First-principles data

interstitially incorporated N2 molecule in amorphous InGaZnO4 prepared by melt quenching at 270 K/ps, ε_F at the CBM, chemical potential taken from N2 gas | DD-PBE0 (remark: a learned potential made the glass; not checked against measurements; without dispersion) | s.d. of the q = 0 defect formation energy (DFE) among sites next to voids 0.34 eV
an interstitial N2 molecule in amorphous In-Ga-Zn oxide (In:Ga:Zn = 2:1:2), Fermi level at the conduction band minimum, against N2 gas | HSE06 (relaxed in HSE06) (remark: a learned potential made the glass; not checked against measurements; without dispersion) | s.d. of the q = 0 defect formation energy (DFE) among sites next to voids 0.50 eV
intact H2 molecule in the interstitial space of amorphous In–Ga–Zn oxide (In/Ga/Zn = 2/1/1), ε_F at the CBM, chemical potential taken from H2 gas | HSE (remark: a learned potential made the glass; not checked against measurements) | spread (1σ) in formation energy over sites adjacent to voids for H2 that stays intact at charge 0 0.18 eV